Calculated properties

We ran DFT (r2SCAN) on CoFe7 (Fm-3m) and found that its mass density is 7.826 g/cc, its average nearest-neighbor distance ⟨d_NN⟩ is 2.565 Å, its length of lattice vector a is 7.255 Å and its mean bond length between the Fe site and its 12 nearest neighbours is 2.565 Å. When tetragonal Ca2CdH6 (I4/mmm, tetragonal) is calculated with DFT (r2SCAN), the mass density is 3.217 g/cc, the average nearest-neighbor distance ⟨d_NN⟩ is 2.079 Å, the length of lattice vector a is 3.954 Å, the lattice parameter c is 13.11 Å and the mean bond length between the Ca site and its 4 nearest neighbours is 2.279 Å. We ran DFT-PBEsol on HgTe (P63/mmc) (at 1 GPa) and found that its mass density is 8.337 g/cc and its volume strain ε_V is -2.772 %. Measurements on HgTe (coloradoite, F-43m) at ambient pressure find a density of 8.09 g/cm³ (calculated from X-ray cell). When MoAu4 (C2/m) is calculated with DFT-PBEsol, the mass density is 17.62 g/cc, the average nearest-neighbor distance ⟨d_NN⟩ is 2.821 Å, the length of lattice vector a is 9.014 Å, the b lattice parameter is 4.088 Å, the lattice parameter c is 6.359 Å and the lattice angle β of the conventional cell is 134.7 degrees. When tetragonal Cu2AuGaSe4 (I-42m, tetragonal) is calculated with DFT (r2SCAN), the mass density is 6.631 g/cc, the average nearest-neighbor distance ⟨d_NN⟩ is 2.411 Å, the length of lattice vector a is 5.674 Å, the lattice parameter c is 11.04 Å and the mean bond length between the Cu site and its 4 nearest neighbours is 2.386 Å. We ran DFT (r2SCAN) on hexagonal Hf2ZrCr3N6 (P-62m, hexagonal) and found that its mass density is 9.483 g/cc, its average nearest-neighbor distance ⟨d_NN⟩ is 2.118 Å, its length of lattice vector a is 5.016 Å, its lattice parameter c is 5.531 Å and its mean bond length between the Cr site and its 6 nearest neighbours is 2.070 Å. When monoclinic RnF3 (P21/c, monoclinic) is calculated with HSE06+D3, the mass density is 5.688 g/cc, the average nearest-neighbor distance ⟨d_NN⟩ is 2.036 Å, the length of lattice vector a is 6.814 Å, the b lattice parameter is 7.453 Å, the lattice parameter c is 6.426 Å and the lattice angle β of the conventional cell is 93.10 degrees. We ran DFT (r2SCAN) on trigonal CSc2 (P-3m1, trigonal) and found that its mass density is 3.113 g/cc, its average nearest-neighbor distance ⟨d_NN⟩ is 2.284 Å, its length of lattice vector a is 3.329 Å, its lattice parameter c is 5.664 Å and its mean bond length between the Sc site and its 3 nearest neighbours is 2.284 Å. When rhombohedral Ga4BAs4Sb (R3m, rhombohedral) is calculated with DFT (r2SCAN), the mass density is 5.328 g/cc, the average nearest-neighbor distance ⟨d_NN⟩ is 2.397 Å, the length of lattice vector a is 3.966 Å, the lattice parameter c is 48.81 Å and the mean bond length between the As site and its 4 nearest neighbours is 2.428 Å. When monoclinic Cd4PbS3Te2 (Cm, monoclinic) is calculated with DFT (r2SCAN), the mass density is 5.472 g/cc, the average nearest-neighbor distance ⟨d_NN⟩ is 2.654 Å, the length of lattice vector a is 15.05 Å, the b lattice parameter is 4.353 Å, the lattice parameter c is 10.86 Å and the lattice angle β of the conventional cell is 120.7 degrees. When orthorhombic In8B2AsPSb8 (C222, orthorhombic) is calculated with DFT (r2SCAN), the mass density is 5.623 g/cc, the average nearest-neighbor distance ⟨d_NN⟩ is 2.634 Å, the length of lattice vector a is 6.135 Å, the b lattice parameter is 31.70 Å, the lattice parameter c is 6.135 Å and the mean bond length between the B site and its 4 nearest neighbours is 2.476 Å. We ran DFT (r2SCAN) on tetragonal ordered SrMg0.25Zn0.75 (I4/mmm, tetragonal) and found that its mass density is 3.833 g/cc, its average nearest-neighbor distance ⟨d_NN⟩ is 3.389 Å, its length of lattice vector a is 7.917 Å and its lattice parameter c is 15.78 Å. When rhombohedral SnIn2Se4 (R3m, rhombohedral) (R3m ordered phase, 30% dissimilar pairs) is calculated with r2SCAN+rVV10, the mass density is 6.076 g/cc, the average nearest-neighbor distance ⟨d_NN⟩ is 2.757 Å, the length of lattice vector a is 4.016 Å and the lattice parameter c is 77.97 Å. We ran DFT (r2SCAN) on Au2SnTe3 (Cmc21) and found that its mass density is 7.613 g/cc, its average nearest-neighbor distance ⟨d_NN⟩ is 2.735 Å, its length of lattice vector a is 13.48 Å, its b lattice parameter is 7.794 Å, its lattice parameter c is 7.437 Å and its mean bond length between the Au site and its 4 nearest neighbours is 2.734 Å. We ran DFT (r2SCAN) on rhombohedral TiRuNiSi3 (R3m, rhombohedral) and found that its mass density is 5.513 g/cc, its average nearest-neighbor distance ⟨d_NN⟩ is 2.376 Å, its length of lattice vector a is 3.865 Å, its lattice parameter c is 20.38 Å and its mean bond length between the Ti site and its 10 nearest neighbours is 2.643 Å. We ran DFT (r2SCAN) on Cr7Si (I4/mmm) and found that its mass density is 7.247 g/cc, its average nearest-neighbor distance ⟨d_NN⟩ is 2.409 Å, its length of lattice vector a is 3.998 Å, its lattice parameter c is 11.24 Å and its mean bond length between the Cr site and its 8 nearest neighbours is 2.441 Å. We ran r2SCAN+rVV10 on triclinic C10CdMn2O10 (P-1, triclinic) and found that its mass density is 2.513 g/cc, its average nearest-neighbor distance ⟨d_NN⟩ is 1.268 Å, its length of lattice vector a is 6.045 Å, its b lattice parameter is 6.063 Å, its lattice parameter c is 9.210 Å and its mean bond length between the Cd site and its 2 nearest neighbours is 2.612 Å. When Sr2Sn2SeS3 (I4/mmm) is calculated with DFT (r2SCAN), the mass density is 4.538 g/cc, the average nearest-neighbor distance ⟨d_NN⟩ is 2.970 Å, the length of lattice vector a is 5.985 Å, the lattice parameter c is 12.01 Å and the mean bond length between the Sr site and its 6 nearest neighbours is 2.996 Å. When trigonal TiMoNbO6 (P-31c, trigonal) is calculated with DFT (r2SCAN) (remark: not the ground state), the mass density is 5.474 g/cc, the average nearest-neighbor distance ⟨d_NN⟩ is 1.989 Å, the length of lattice vector a is 5.123 Å, the lattice parameter c is 8.879 Å and the mean bond length between the Nb site and its 6 nearest neighbours is 1.992 Å. We ran DFT (r2SCAN) on tetragonal WIrNi2Ge2 (P4mm, tetragonal) and found that its mass density is 13.24 g/cc, its average nearest-neighbor distance ⟨d_NN⟩ is 2.403 Å, its length of lattice vector a is 3.607 Å, its lattice parameter c is 6.157 Å and its mean bond length between the Ir site and its 13 nearest neighbours is 2.838 Å. We ran r2SCAN+rVV10 on tetragonal GeSe (germanium selenide) (I4/mmm, tetragonal) and found that its mass density is 5.757 g/cc, its average nearest-neighbor distance ⟨d_NN⟩ is 2.796 Å, its length of lattice vector a is 3.955 Å, its lattice parameter c is 5.592 Å and its mean bond length between the Se site and its 6 nearest neighbours is 2.796 Å. When GeSe (orthorhombic, Pnma) is measured, the density is 5.52 g/cm³. When trigonal HfSiC2 (P3m1, trigonal) is calculated with DFT (r2SCAN), the mass density is 7.304 g/cc, the average nearest-neighbor distance ⟨d_NN⟩ is 1.957 Å, the length of lattice vector a is 3.342 Å, the lattice parameter c is 27.11 Å and the mean bond length between the Hf site and its 4 nearest neighbours is 2.118 Å. We ran DFT-PBEsol on rhombohedral Zr2Ti2Ru3N7 (R3m, rhombohedral) and found that its mass density is 7.984 g/cc, its average nearest-neighbor distance ⟨d_NN⟩ is 2.126 Å, its length of lattice vector a is 3.168 Å, its lattice parameter c is 48.78 Å and its mean bond length between the Ru site and its 6 nearest neighbours is 2.123 Å. When trigonal GePb8C3 (P3m1, trigonal) is calculated with DFT (r2SCAN), the mass density is 9.258 g/cc, the average nearest-neighbor distance ⟨d_NN⟩ is 2.453 Å, the length of lattice vector a is 3.647 Å, the lattice parameter c is 27.51 Å and the average distance from the Pb site to the atoms in its nearest-neighbour shell is 2.873 Å. We ran DFT (r2SCAN) on PtCo3Ga4 (R3) (spins alternating (0001) planes) and found that its mass density is 10.24 g/cc and its average nearest-neighbor distance ⟨d_NN⟩ is 2.422 Å. We ran DFT (r2SCAN) on trigonal Li2PbF6 (lithium hexafluoroplumbate) (P321, trigonal) and found that its mass density is 5.234 g/cc, its average nearest-neighbor distance ⟨d_NN⟩ is 1.997 Å, its length of lattice vector a is 8.895 Å, its lattice parameter c is 4.655 Å and its mean bond length between the Pb site and its 6 nearest neighbours is 2.076 Å. When CaSrTi2O6 (P4/mmm) is calculated with DFT (r2SCAN), the mass density is 4.520 g/cc, the average nearest-neighbor distance ⟨d_NN⟩ is 2.096 Å, the length of lattice vector a is 3.886 Å, the lattice parameter c is 7.769 Å and the mean bond length between the Ca site and its 12 nearest neighbours is 2.728 Å. When tetragonal BaRhCoSn2 (P4/nmm, tetragonal) is calculated with DFT (r2SCAN), the mass density is 7.960 g/cc, the average nearest-neighbor distance ⟨d_NN⟩ is 2.810 Å, the length of lattice vector a is 4.605 Å, the lattice parameter c is 10.56 Å and the mean bond length between the Co site and its 5 nearest neighbours is 2.635 Å. We ran hybrid DFT (HSE06) on orthorhombic MgAl2O4 (magnesium aluminate) (Cmce, orthorhombic) and found that its mass density is 3.288 g/cc, its average nearest-neighbor distance ⟨d_NN⟩ is 1.809 Å, its length of lattice vector a is 5.552 Å, its b lattice parameter is 10.54 Å, its lattice parameter c is 4.913 Å and its mean bond length between the Al site and its 4 nearest neighbours is 1.778 Å. In experiments on MgAl2O4 (spinel), the density is 3.6 g/cm³ (polycrystal, true density of electrofused product, pores excluded). We ran DFT-PBEsol on Ag2Hg2TiS4 (I-42m) and found that its mass density is 6.823 g/cc, its average nearest-neighbor distance ⟨d_NN⟩ is 2.448 Å, its length of lattice vector a is 6.609 Å, its lattice parameter c is 8.837 Å and its mean bond length between the Hg site and its 4 nearest neighbours is 2.703 Å. When MgCuSb (P63/mmc) is calculated with DFT (r2SCAN), the mass density is 5.691 g/cc, the average nearest-neighbor distance ⟨d_NN⟩ is 2.714 Å, the length of lattice vector a is 4.341 Å, the lattice parameter c is 7.495 Å and the mean bond length between the Mg site and its 12 nearest neighbours is 3.129 Å. We ran DFT (r2SCAN) on MoReGaC (P-3m1) and found that its mass density is 11.77 g/cc, its average nearest-neighbor distance ⟨d_NN⟩ is 2.262 Å, its length of lattice vector a is 2.972 Å, its lattice parameter c is 13.42 Å and its mean bond length between the Re site and its 3 nearest neighbours is 2.131 Å.